Task: estimate the r²SCAN+rVV10 result for a single In adatom at an A step (with a square microfacet) of Re(0001) (remark: this method missed its lab check on barriers).
Answer: energy barrier for adatom hops across the upper terrace 0.077 eV, Ed for hopping along the lower side of the step edge 0.336 eV, step-descent barrier by hopping, from the upper step edge 0.175 eV, ESB for a descending hop (descent transition state relative to terrace transition state) 0.208 eV, activation energy for step descent via the exchange mechanism, starting at the upper edge 0.683 eV and Ehrlich–Schwoebel barrier for exchange (step-descent saddle energy minus terrace saddle energy) 0.715 eV

Q: What does DFT-PBEsol give for one adsorbed iron atom at a step with a triangular microfacet (B type) on the (111) surface of copper (remark: the same calculation in r2SCAN+rVV10 missed its lab check on barriers)?
A: The energy barrier for adatom hops across the upper terrace is 0.041 eV, the Ed for hopping along the lower side of the step edge is 0.406 eV, the step-descent barrier by hopping, from the upper step edge is 0.720 eV, the ESB for a descending hop (descent transition state relative to terrace transition state) is 0.678 eV, the activation energy for step descent via the exchange mechanism, starting at the upper edge is 0.091 eV and the Ehrlich–Schwoebel barrier for exchange (step-descent saddle energy minus terrace saddle energy) is 0.049 eV.